Ta$_2$AlC (tantalum aluminum carbide) in P6$_3$/mmc, F bound to the Al vacancy, fluorine with 2 Al and 2 Ta in its coordination shell by r2SCAN → shortest F-Al distance 2.04 Å, shortest F-Ta distance 2.25 Å, distance of F from the nearest ideal Al site (a vacated one) 1.75 Å